Computed values

Hf₂Pd₂Au, (001) thin film, about 10 Å thick (on the ordered crystal's own axes), with Ni for the outermost Au by HSE06 hybrid DFT => calculated band gap 0.00 eV
AgZnGa(110) surface (I4mm), 12.2 Å film by optB86b-vdW => calculated band gap 0.00 eV
Cu₂CdGeSeTe₃(010) surface (Cm), 4.3 Å film by DFT (PBEsol) => calculated band gap 1.01 eV
Cd₂HgTe₃ (Cc) by HSE06 hybrid DFT => calculated band gap 0.95 eV